Computed values

compound & system & method & remark & areal density of contacts from the film's Sc to the electrode's Al [per nm²] & shortest length of contacts from the film's Sc to the electrode's Al [Å] & mean length of contacts from the film's Sc to the electrode's Al [Å] \\
\hline
short-circuited Al(001)/wurtzite Al$_{0.67}$Sc$_{0.33}$N(0001)/Al(001) capacitor & 8 cation planes thick, ordered alloy with zigzag chains of the rarer cation, fcc Al strained to fit the film, abrupt single-domain model, at the interface that the polarization points away from & r2SCAN+rVV10 & not checked against measurements; an electrode reconstructed & 12.1 & 2.92 & 3.10 \\